Task: estimate the RPA+ on r2SCAN's orbitals result for migration of the Ag interstitial in monoclinic hafnium oxide (doubly positive, unpaired electrons: 1) (remark: The program warned of lost_moment; this method missed its lab check).
Answer: migration barrier (within the (1 0 0) plane) 2.97 eV

Q: What does RPA+ on HSE06's orbitals give for migration of the vanadium interstitial in indium phosphide (doubly positive, unpaired electrons: 3)?
A: The migration barrier (in all three dimensions) is 0.93 eV.

Q: What does r2SCAN give for vacancy-mediated N diffusion on the O sublattice in wurtzite beryllium oxide (singly positive)?
A: The migration barrier (within the (0 0 1) plane) is 2.52 eV, the top of the highest hop in which the guest moves is 1.99 eV and the upper bound on the migration barrier (in all three dimensions) is 2.81 eV.

Task: estimate the r2SCAN on a learned potential's paths result for Si vacancy hopping in YSi3 (No. 139) (path: the easiest).
Answer: migration barrier 0.87 eV